[BLYP] ZnSnBr6 [No. 148]: ΔEf = -0.71 eV/atom